compound & space group & functional & result \\
\hline
Mn3Fe2Si3 & P63/mcm & DFT (r2SCAN) & average self-force constant of Mn 138 N/m; average self-force constant of Fe 212 N/m; average self-force constant of Si 190 N/m \\
dysprosium hexacyanocobaltate & P6₃/mmc & DFT (r2SCAN) & average self-force constant of Dy 257 N/m; average self-force constant of Co 616 N/m; average self-force constant of C 760 N/m; average self-force constant of N 672 N/m \\
Ba2LuInSe5 & Cmc21 & r²SCAN+rVV10 & average self-force constant of Ba 70 N/m; average self-force constant of Lu 115 N/m; average self-force constant of In 142 N/m; average self-force constant of Se 92 N/m \\
VBaO₃ & P1 & r²SCAN+U & average self-force constant of Ba 112 N/m; average self-force constant of V 334 N/m; average self-force constant of O 170 N/m \\
TiSnO4 & I41md & DFT (r2SCAN) & average self-force constant of Ti 275 N/m; average self-force constant of Sn 415 N/m; average self-force constant of O 219 N/m \\
Co8RuS8 & Fm-3m & DFT (r2SCAN) & average self-force constant of Co 226 N/m; average self-force constant of Ru 239 N/m; average self-force constant of S 225 N/m \\
PtAg₆F₁₂ & R3̄ & DFT (r2SCAN) & average self-force constant of Ag 96 N/m; average self-force constant of Pt 807 N/m; average self-force constant of F 92 N/m \\
ScPSe₂S₂ & P1̄ & r²SCAN+rVV10 & average self-force constant of Sc 123 N/m; average self-force constant of P 335 N/m; average self-force constant of Se 129 N/m; average self-force constant of S 155 N/m \\
Nb₂P₃O₁₂ & C2/c & DFT (r2SCAN) & average self-force constant of Nb 487 N/m; average self-force constant of P 918 N/m; average self-force constant of O 328 N/m \\
DyRbS₂ & R3̄m & r²SCAN+rVV10 & average self-force constant of Rb 40 N/m; average self-force constant of Dy 136 N/m; average self-force constant of S 98 N/m \\
stannite SnZnAg₂Te₄ & - & r²SCAN+rVV10 & average self-force constant of Ag 57 N/m; average self-force constant of Zn 74 N/m; average self-force constant of Sn 138 N/m; average self-force constant of Te 109 N/m \\
ZnHgS₂ & Cm & DFT (r2SCAN) & average self-force constant of Hg 71 N/m; average self-force constant of Zn 101 N/m; average self-force constant of S 131 N/m \\
GaFeTeO₆ & P3̄1c & r²SCAN+U & average self-force constant of Fe 180 N/m; average self-force constant of Ga 294 N/m; average self-force constant of Te 738 N/m; average self-force constant of O 241 N/m \\
PrIr2B2 & Fddd & DFT (r2SCAN) & average self-force constant of Pr 99 N/m; average self-force constant of Ir 291 N/m; average self-force constant of B 184 N/m \\
aluminum antimonide & - & r²SCAN+rVV10 & average self-force constant of Al 133 N/m; average self-force constant of Sb 148 N/m \\
RuAgF₆ & R3̄ & DFT (r2SCAN) & average self-force constant of Ag 65 N/m; average self-force constant of Ru 812 N/m; average self-force constant of F 148 N/m \\